{"compound": "Pb2Si3C3Sn2", "space_group": "P3m1", "method": "r²SCAN+rVV10", "theoretical band gap [eV]": 0.0}
{"compound": "intermetallic IrCu", "space_group": "R-3m", "method": "PW91", "remark": "doubtful: it includes the strain energy of another functional's geometry", "ΔE_f [eV/atom]": 0.1}
{"compound": "InAlSe₂ (indium aluminum selenide)", "space_group": "Cm", "method": "PBE0@PBE", "theoretical minimum vertical band gap [eV]": 2.478}
{"compound": "H₁₂CuSnN₂O₆", "space_group": "P-1", "system": "-3% isotropic strain within the (100) plane", "method": "HSE06", "maximum site-projected spin moment [Bohr magnetons]": 0.710}
{"compound": "gallium(II) telluride", "system": "ultrathin sheet", "method": "HSE06", "EA [eV]": 3.5}
{"compound": "Ge₂Au₂Te₅", "space_group": "P-3m1", "system": "uniaxial [1-100] strain of -2.4%", "method": "LDA", "theoretical band gap [eV]": 0.0}
{"compound": "Ni3Pd3Sn2", "space_group": "Pmm2", "method": "MACE-MPA-0 (machine-learned potential)", "incompressibility [GPa]": 147}
{"compound": "tungsten digermanide", "space_group": "I4/mmm", "method": "PBE+D3(BJ)", "ΔE_f [eV/atom]": 0.0}
{"compound": "CaCeRu₂O₆ (calcium cerium ruthenium oxide)", "space_group": "R32", "system": "pressurized to 2 GPa", "method": "PBEsol", "mean atomic volume [Å³/atom]": 11}
{"compound": "Rb₆ClBr₅", "space_group": "C2/m", "system": "+1% isotropic strain within the (100) plane", "method": "PBEsol", "average electron effective mass [m₀]": 0.32}
{"compound": "HgMg₂SeTe₂", "space_group": "P3m1", "method": "PBEsol", "lowest zone-center optical phonon frequency (negative if imaginary) [1/cm]": 23.97}
{"compound": "MgCdHgTe₃ (magnesium cadmium mercury telluride)", "space_group": "P3m1", "method": "LDA", "average electron effective mass [m₀]": 0.05}